First-principles data

Q: What does r2SCAN meta-GGA give for Ca substituting for Sr in SrPd4Ag [F-43m] (1 in 4)?
A: The lattice constant a is 7.591 Å, the mean distance from the doped site to its 16 nearest neighbours is 3.146 Å and the change in volume per atom is -1.085 %.

Task: estimate the r2SCAN meta-GGA result for Cu_Ag in SrAg2Al3 [P6/mmm, no. 191] (1-in-12 replacement).
Answer: lattice constant a 5.619 Å, lattice constant c 4.389 Å, mean distance from the doped site to its 6 nearest neighbours 2.655 Å and change in volume per atom -0.904 %

Task: estimate the r2SCAN meta-GGA result for Ba4PdSeI2 [P2/m].
Answer: lattice constant a 8.287 Å, lattice constant b 4.675 Å and lattice constant c 8.767 Å

Task: estimate the r2SCAN meta-GGA result for Fe_Cu in CoAuCuSn3 [P-3m1, no. 164] (1-in-6 replacement) (remark: doubtful).
Answer: lattice constant a 4.103 Å, lattice constant c 15.76 Å, mean distance from the doped site to its 8 nearest neighbours 2.659 Å and change in volume per atom 0.208 %

Task: estimate the r2SCAN meta-GGA result for Cd_Mg (next to 2 Bi and 10 Mg) in Mg14MnBi [P-6m2, no. 187] (1-in-42 replacement).
Answer: lattice constant a 6.365 Å, lattice constant c 10.18 Å, mean distance from the doped site to its 12 nearest neighbours 3.176 Å and change in volume per atom -0.110 %

Task: estimate the HSE06 hybrid DFT result for Li6Ta6O17N [P1].
Answer: lattice constant a 6.568 Å, lattice constant b 7.469 Å and lattice constant c 8.190 Å

Task: estimate the r2SCAN meta-GGA result for Sn2SiGe3 [I-4m2, no. 119].
Answer: lattice constant a 4.184 Å, lattice constant c 17.87 Å, density 5.131 g/cm³, mean distance to the nearest neighbour 2.542 Å and shortest distance between two atoms other than H 2.468 Å

Q: What does r2SCAN meta-GGA give for TiRhPdGa [I-4m2, no. 119]?
A: The lattice constant a is 3.983 Å and the lattice constant c is 7.250 Å.

Task: estimate the r2SCAN meta-GGA result for Y2GeMoO8 [I-4].
Answer: lattice constant a 5.094 Å and lattice constant c 11.04 Å

Task: estimate the r2SCAN meta-GGA result for Se_N (site 1 of 7) in Al8N7P [Cm, no. 8] (1-in-14 replacement).
Answer: lattice constant a 21.77 Å, lattice constant b 3.248 Å, lattice constant c 5.658 Å, mean distance from the doped site to its 4 nearest neighbours 2.346 Å and change in volume per atom 5.476 %

Q: What does r2SCAN meta-GGA give for CdHg3Zn4S8 [P3m1, no. 156]?
A: The lattice constant a is 3.971 Å and the lattice constant c is 26.44 Å.

Task: estimate the r2SCAN meta-GGA result for Zn_Fe in Ta2VFe [P4/mmm, no. 123] (1-in-8 replacement) (remark: doubtful).
Answer: lattice constant a 3.107 Å, lattice constant c 6.247 Å, mean distance from the doped site to its 8 nearest neighbours 2.710 Å and change in volume per atom 0.561 %